Simulation summary

At the DFT (PBE) level, In2GaAlAs4 [P-42m] shows a bulk modulus of 51 GPa.
According to PET-OMAD-S (machine-learned potential), CdHgSe2 [P-4m2, No. 115] has a bulk modulus of 51 GPa.